Simulation summary

Crystal	Space group	Functional	Volume [Å³/atom]
Ru2GeSi	P21	PET-OMAD-S (machine-learned potential)	13